First-principles data

According to SevenNet-l3i5+D3(BJ) (machine-learned potential), a phosphorus-on-sulfur substitution in CuAu-ordered copper indium sulfide (1 in 16) has a substitution energy of 1.08 eV.